Computed values

An O atom (neighbours Ga at 1.95 Å (which has 3 O), Ga at 1.97 Å (5 O), Ga at 2.00 Å (4 O), Ga at 2.10 Å (5 O); 2.22 Å from the defect) at an O vacancy (charge 0; the missing O was bonded to 3 Ga; nearest metals Ga at 1.6 Å, Ga at 1.6 Å, Ga at 1.9 Å, Ga at 3.4 Å and Ga at 3.5 Å) in amorphous Ga2O3 (spectral broadening 1 eV, measured ZnO peak used as the energy calibration standard) was studied in LAK with a full core hole on r2SCAN geometries (remark: such values missed their lab check; a learned potential made the glass), where its onset energy of the oxygen K-edge NEXAFS spectrum at the 0.25 Mb level equals 532.02 eV, its O K-edge absorption centroid position in the 528–548 eV window equals 538.93 eV, its photon energy of the 1st of 4 absorption maxima at the oxygen K edge equals 534.3 eV, its O K-edge XAS peak position (peak 2 of 4) equals 535.9 eV, its O K-edge absorption peak energy (3rd of 4 peaks) equals 538.0 eV and its energy of the 4th of 4 peaks in the oxygen K-edge X-ray absorption spectrum equals 541.6 eV.
An O atom (of a hydroxyl; neighbours Ga at 1.85 Å (which has 4 O), In at 2.21 Å (5 O); H at 0.967 Å; 0.97 Å from the defect) at interstitial H (charge +1; as a hydroxyl; nearest metals Ga at 2.5 Å, In at 2.7 Å, Zn at 3.0 Å, In at 3.2 Å and Ga at 3.6 Å) in a-InGaZnO4 cooled at a rate of 270 × 10¹² K/s (spectral broadening 1 eV, measured ZnO peak used as the energy calibration standard) was studied in r2SCAN with half a core hole (remark: such values missed their lab check; a learned potential made the glass), where its onset energy of the oxygen K-edge NEXAFS spectrum at the 0.25 Mb level equals 533.99 eV, its O K-edge absorption centroid position in the 528–548 eV window equals 540.12 eV, its photon energy of the 1st of 3 absorption maxima at the oxygen K edge equals 536.6 eV, its O K-edge XAS peak position (peak 2 of 3) equals 538.3 eV and its O K-edge absorption peak energy (3rd of 3 peaks) equals 540.2 eV.
An O atom (neighbours Ga at 1.83 Å (which has 4 O), In at 2.10 Å (5 O), In at 2.14 Å (5 O)) in amorphous 4:1:1 indium-gallium-zinc oxide (non-defective cell, melt-quench realization 2, spectrum broadened by 1 eV, photon energies calibrated using the experimental ZnO peak) was studied in r2SCAN with a full core hole (remark: such values missed their lab check; a learned potential made the glass), where its onset energy of the oxygen K-edge NEXAFS spectrum at the 0.25 Mb level equals 531.92 eV, its O K-edge absorption centroid position in the 528–548 eV window equals 538.41 eV, its photon energy of the 1st of 4 absorption maxima at the oxygen K edge equals 533.4 eV, its O K-edge XAS peak position (peak 2 of 4) equals 535.4 eV, its O K-edge absorption peak energy (3rd of 4 peaks) equals 537.9 eV and its energy of the 4th of 4 peaks in the oxygen K-edge X-ray absorption spectrum equals 544.4 eV.
Within LAK with a full core hole on r2SCAN geometries, an O atom (neighbours Ga at 1.85 Å (which has 4 O), Ga at 1.89 Å (4 O), Zn at 1.98 Å (4 O)) in amorphous 1:3:2 indium-gallium-zinc oxide (non-defective cell, melt-quench realization 1, spectrum broadened by 1 eV, photon energies calibrated using the experimental ZnO peak) (remark: such values missed their lab check; a learned potential made the glass) is found to have an onset energy of the oxygen K-edge NEXAFS spectrum at the 0.25 Mb level of 532.68 eV, an O K-edge absorption centroid position in the 528–548 eV window of 538.47 eV, a photon energy of the 1st of 3 absorption maxima at the oxygen K edge of 535.1 eV, an O K-edge XAS peak position (peak 2 of 3) of 539.9 eV and an O K-edge absorption peak energy (3rd of 3 peaks) of 544.5 eV.
Within LAK with a full core hole on r2SCAN geometries, an O atom (neighbours Zn at 1.89 Å (which has 4 O), Zn at 1.99 Å (5 O), In at 2.15 Å (5 O), In at 2.39 Å (4 O); 3.57 Å from the defect) at an O vacancy (charge 0; the missing O was bonded to 2 In and 1 Ga; nearest metals In at 1.7 Å, In at 1.9 Å, Ga at 2.3 Å, In at 3.3 Å and In at 3.7 Å) in amorphous 3:1:2 indium-gallium-zinc oxide (spectral broadening 1 eV, measured ZnO peak used as the energy calibration standard) (remark: such values missed their lab check; a learned potential made the glass; it may ionize in a larger cell) is found to have an onset energy of the oxygen K-edge NEXAFS spectrum at the 0.25 Mb level of 531.40 eV, an O K-edge absorption centroid position in the 528–548 eV window of 538.49 eV, a photon energy of the 1st of 3 absorption maxima at the oxygen K edge of 533.5 eV, an O K-edge XAS peak position (peak 2 of 3) of 538.2 eV and an O K-edge absorption peak energy (3rd of 3 peaks) of 540.6 eV.
Within LAK with a full core hole on r2SCAN geometries, an O atom (neighbours Ga at 1.83 Å (which has 4 O), In at 2.03 Å (5 O), In at 2.15 Å (6 O)) in amorphous In-Ga-Zn oxide (In:Ga:Zn = 5:1:3) (defect-free, quenched sample 3, 1 eV broadening, energy scale calibrated to ZnO's measured peak) (remark: such values missed their lab check; a learned potential made the glass) is found to have an onset energy of the oxygen K-edge NEXAFS spectrum at the 0.25 Mb level of 531.99 eV, an O K-edge absorption centroid position in the 528–548 eV window of 538.67 eV, a photon energy of the 1st of 3 absorption maxima at the oxygen K edge of 535.1 eV, an O K-edge XAS peak position (peak 2 of 3) of 541.8 eV and an O K-edge absorption peak energy (3rd of 3 peaks) of 545.7 eV.
An O atom (neighbours In at 2.14 Å (which has 6 O), In at 2.21 Å (6 O), In at 2.31 Å (6 O), In at 2.31 Å (6 O)) in amorphous In2O3 (non-defective cell, melt-quench realization 3, spectrum broadened by 1 eV, photon energies calibrated using the experimental ZnO peak) was studied in r2SCAN with a full core hole (remark: such values missed their lab check; a learned potential made the glass), where its onset energy of the oxygen K-edge NEXAFS spectrum at the 0.25 Mb level equals 531.26 eV, its O K-edge absorption centroid position in the 528–548 eV window equals 538.14 eV, its photon energy of the 1st of 3 absorption maxima at the oxygen K edge equals 532.9 eV, its O K-edge XAS peak position (peak 2 of 3) equals 537.4 eV and its O K-edge absorption peak energy (3rd of 3 peaks) equals 542.7 eV.
An O atom (neighbours Ga at 1.90 Å (which has 4 O), In at 2.22 Å (6 O), In at 2.32 Å (6 O)) in amorphous 3:1:1 indium-gallium-zinc oxide (non-defective cell, melt-quench realization 4, spectrum broadened by 1 eV, photon energies calibrated using the experimental ZnO peak) was studied in r2SCAN with a full core hole (remark: such values missed their lab check; a learned potential made the glass), where its onset energy of the oxygen K-edge NEXAFS spectrum at the 0.25 Mb level equals 531.59 eV, its O K-edge absorption centroid position in the 528–548 eV window equals 538.10 eV, its photon energy of the 1st of 3 absorption maxima at the oxygen K edge equals 533.5 eV, its O K-edge XAS peak position (peak 2 of 3) equals 537.2 eV and its O K-edge absorption peak energy (3rd of 3 peaks) equals 543.5 eV.
Within r2SCAN with a full core hole, an O atom (neighbours In at 2.07 Å (which has 5 O), In at 2.13 Å (5 O), In at 2.16 Å (6 O)) in amorphous 4:2:3 indium-gallium-zinc oxide (defect-free, quenched sample 3, rearranged to a lower-energy structure, broadened by 1 eV, energy axis aligned to the experimental ZnO peak) (remark: such values missed their lab check; a learned potential made the glass) is found to have an onset energy of the oxygen K-edge NEXAFS spectrum at the 0.25 Mb level of 531.10 eV, an O K-edge absorption centroid position in the 528–548 eV window of 538.23 eV, a photon energy of the 1st of 3 absorption maxima at the oxygen K edge of 532.7 eV, an O K-edge XAS peak position (peak 2 of 3) of 540.6 eV and an O K-edge absorption peak energy (3rd of 3 peaks) of 546.6 eV.
Within r2SCAN with half a core hole, an O atom (neighbours Ga at 1.87 Å (which has 5 O), In at 2.21 Å (6 O), In at 2.24 Å (6 O), Zn at 2.26 Å (4 O)) in amorphous 2:1:1 indium-gallium-zinc oxide (non-defective cell, melt-quench realization 3, spectrum broadened by 1 eV, photon energies calibrated using the experimental ZnO peak) (remark: such values missed their lab check; a learned potential made the glass) is found to have an onset energy of the oxygen K-edge NEXAFS spectrum at the 0.25 Mb level of 531.74 eV, an O K-edge absorption centroid position in the 528–548 eV window of 538.70 eV, a photon energy of the 1st of 3 absorption maxima at the oxygen K edge of 534.2 eV, an O K-edge XAS peak position (peak 2 of 3) of 539.8 eV and an O K-edge absorption peak energy (3rd of 3 peaks) of 547.0 eV.
Within r2SCAN with half a core hole, an O atom (neighbours In at 2.06 Å (which has 5 O), In at 2.06 Å (5 O), In at 2.11 Å (5 O)) in amorphous 1:2:1 indium-gallium-zinc oxide (non-defective cell, melt-quench realization 1, spectrum broadened by 1 eV, photon energies calibrated using the experimental ZnO peak) (remark: such values missed their lab check; a learned potential made the glass) is found to have an onset energy of the oxygen K-edge NEXAFS spectrum at the 0.25 Mb level of 531.27 eV, an O K-edge absorption centroid position in the 528–548 eV window of 538.36 eV, a photon energy of the 1st of 4 absorption maxima at the oxygen K edge of 532.9 eV, an O K-edge XAS peak position (peak 2 of 4) of 537.0 eV, an O K-edge absorption peak energy (3rd of 4 peaks) of 539.2 eV and an energy of the 4th of 4 peaks in the oxygen K-edge X-ray absorption spectrum of 541.0 eV.
Within r2SCAN with half a core hole, an O atom (neighbours Zn at 1.91 Å (which has 5 O), In at 2.16 Å (6 O), In at 2.21 Å (6 O), In at 2.26 Å (6 O)) in amorphous In-Zn-O with In:Zn = 1:1 (non-defective cell, melt-quench realization 4, spectrum broadened by 1 eV, photon energies calibrated using the experimental ZnO peak) (remark: such values missed their lab check; a learned potential made the glass) is found to have an onset energy of the oxygen K-edge NEXAFS spectrum at the 0.25 Mb level of 531.41 eV, an O K-edge absorption centroid position in the 528–548 eV window of 538.55 eV, a photon energy of the 1st of 2 absorption maxima at the oxygen K edge of 533.7 eV and an O K-edge XAS peak position (peak 2 of 2) of 539.1 eV.
An O atom (neighbours Ga at 1.87 Å (which has 5 O), Ga at 1.89 Å (5 O), In at 2.07 Å (5 O); 3.64 Å from the defect) at an O vacancy (charge +2; the missing O was bonded to 3 In; nearest metals In at 1.9 Å, In at 2.3 Å, In at 2.4 Å, In at 3.1 Å and Ga at 3.2 Å) in amorphous In-Ga-O with In:Ga = 1:1 (spectral broadening 1 eV, measured ZnO peak used as the energy calibration standard) was studied in r2SCAN with half a core hole (remark: such values missed their lab check; a learned potential made the glass), where its onset energy of the oxygen K-edge NEXAFS spectrum at the 0.25 Mb level equals 532.06 eV, its O K-edge absorption centroid position in the 528–548 eV window equals 539.36 eV, its photon energy of the 1st of 3 absorption maxima at the oxygen K edge equals 534.3 eV, its O K-edge XAS peak position (peak 2 of 3) equals 536.9 eV and its O K-edge absorption peak energy (3rd of 3 peaks) equals 541.1 eV.
An O atom (neighbours Zn at 1.95 Å (which has 4 O), Zn at 2.00 Å (4 O), Zn at 2.03 Å (4 O), Zn at 2.10 Å (4 O)) in amorphous In-Zn-O with In:Zn = 1:3 (non-defective cell, melt-quench realization 4, spectrum broadened by 1 eV, photon energies calibrated using the experimental ZnO peak) was studied in r2SCAN with half a core hole (remark: such values missed their lab check; a learned potential made the glass), where its onset energy of the oxygen K-edge NEXAFS spectrum at the 0.25 Mb level equals 531.77 eV, its O K-edge absorption centroid position in the 528–548 eV window equals 538.53 eV, its photon energy of the 1st of 2 absorption maxima at the oxygen K edge equals 534.6 eV and its O K-edge XAS peak position (peak 2 of 2) equals 538.0 eV.
Within r2SCAN with a full core hole, an O atom (neighbours Ga at 1.86 Å (which has 4 O), Zn at 1.99 Å (4 O), Zn at 1.99 Å (4 O), In at 2.24 Å (6 O)) in amorphous 5:1:6 indium-gallium-zinc oxide (non-defective cell, melt-quench realization 3, spectrum broadened by 1 eV, photon energies calibrated using the experimental ZnO peak) (remark: such values missed their lab check; a learned potential made the glass) is found to have an onset energy of the oxygen K-edge NEXAFS spectrum at the 0.25 Mb level of 532.17 eV, an O K-edge absorption centroid position in the 528–548 eV window of 538.84 eV, a photon energy of the 1st of 3 absorption maxima at the oxygen K edge of 533.7 eV, an O K-edge XAS peak position (peak 2 of 3) of 537.5 eV and an O K-edge absorption peak energy (3rd of 3 peaks) of 544.1 eV.
Within LAK with a full core hole on r2SCAN geometries, an O atom (neighbours Zn at 1.94 Å (which has 4 O), Zn at 2.10 Å (5 O), In at 2.18 Å (5 O), In at 2.30 Å (6 O)) in amorphous In-Ga-Zn oxide (In:Ga:Zn = 1:1:2) (defect-free, quenched sample 3, 1 eV broadening, energy scale calibrated to ZnO's measured peak) (remark: such values missed their lab check; a learned potential made the glass) is found to have an onset energy of the oxygen K-edge NEXAFS spectrum at the 0.25 Mb level of 531.40 eV, an O K-edge absorption centroid position in the 528–548 eV window of 537.97 eV, a photon energy of the 1st of 2 absorption maxima at the oxygen K edge of 532.7 eV and an O K-edge XAS peak position (peak 2 of 2) of 538.0 eV.
Within LAK with a full core hole on r2SCAN geometries, an O atom (neighbours Ga at 1.88 Å (which has 4 O), In at 2.09 Å (5 O), In at 2.18 Å (6 O)) in amorphous 2:2:1 indium-gallium-zinc oxide (non-defective cell, melt-quench realization 1, spectrum broadened by 1 eV, photon energies calibrated using the experimental ZnO peak) (remark: such values missed their lab check; a learned potential made the glass) is found to have an onset energy of the oxygen K-edge NEXAFS spectrum at the 0.25 Mb level of 531.77 eV, an O K-edge absorption centroid position in the 528–548 eV window of 538.22 eV, a photon energy of the 1st of 2 absorption maxima at the oxygen K edge of 533.3 eV and an O K-edge XAS peak position (peak 2 of 2) of 536.4 eV.
Within r2SCAN with a full core hole, an O atom (neighbours Ga at 1.81 Å (which has 4 O), Zn at 1.92 Å (4 O), Zn at 1.95 Å (4 O)) in amorphous In-Ga-Zn oxide (In:Ga:Zn = 1:1:4) (defect-free, quenched sample 4, 1 eV broadening, energy scale calibrated to ZnO's measured peak) (remark: such values missed their lab check; a learned potential made the glass) is found to have an onset energy of the oxygen K-edge NEXAFS spectrum at the 0.25 Mb level of 532.29 eV, an O K-edge absorption centroid position in the 528–548 eV window of 538.56 eV, a photon energy of the 1st of 3 absorption maxima at the oxygen K edge of 535.7 eV, an O K-edge XAS peak position (peak 2 of 3) of 540.4 eV and an O K-edge absorption peak energy (3rd of 3 peaks) of 546.8 eV.